Calculations on a free-standing (001) film of 6 cation layers cut from monoclinic (P21/c) ZrO2 (2×1 cell, bare, doped with 2 Al for Zr and 1 O vacancy per 54 Å² cell, dopants in the outermost cation layer) with r2SCAN+rVV10 (remark: not checked against measurements) yield a mean doping-induced bond-vector change in cation layer 1 from the dopant-side face of 0.49 Å, a mean doping-induced bond-vector change in cation layer 2 from the dopant-side face of 0.22 Å, a mean doping-induced bond-vector change in cation layer 3 from the dopant-side face of 0.06 Å, a mean doping-induced bond-vector change in cation layer 4 from the dopant-side face of 0.02 Å, a mean doping-induced bond-vector change in cation layer 5 from the dopant-side face of 0.01 Å and a mean doping-induced bond-vector change in cation layer 6 from the dopant-side face of 0.01 Å.